formula; symmetry; case; theory; D(E) averaged from about 0.2 eV below to about 0.2 eV above EF [states/eV per atom]
BaLuPd2P2; P-3m1; cell parameters taken from BaLaPd2P2; DFT (LDA); 0.235